Simulation summary

monoclinic ZrO2 in P21/c, Ge on Zr's site next to Mg on Zr's site, charge -1, spin 1/2, about C1 symmetry, nucleus: Zr with 7 O at 2.09 to 2.21 Å, 3.12 Å from the atom with the most spin
functional: DD-PBE0 on HSE06 geometries
remark: this charge is never the stable one
⁹¹Zr quadrupole coupling constant C$_Q$: -22.7 MHz
site spin magnetisation (Voronoi-cell integration): -0.005 electrons